DFT results

rock-salt ZrN [Fm-3m, no. 225], point defect Sb_Zr, 1/16 substitution / HISS / DOS within ~0.4 eV of EF: 0.256 states/eV per atom
triclinic Ca2Pt2Ga [P-1, no. 2], point defect Al_Ga, 1/6 substitution / r2SCAN+SOC / DOS within ~0.4 eV of EF: 0.333 states/eV per atom
tetragonal Ba4Sr5Ir [I4/mmm, no. 139], neutral point defect Sr_i, supercell of 30 atoms / EV93 / DOS within ~0.4 eV of EF: 1.194 states/eV per atom
HfGa2-type TiAl2, point defect Sb_Ti, 1/8 substitution / DFT (r2SCAN) / DOS within ~0.4 eV of EF: 0.487 states/eV per atom